Computed values

formula; symmetry; method; remark; formation energy [eV atom⁻¹]
Co1 P1 Se4; C2/m, #12; BEEF-vdW; doubtful: it includes the strain energy of another functional's geometry; -0.14
Ge1 Si5 Sn6; P3m1, #156; r²SCAN; -; 0.16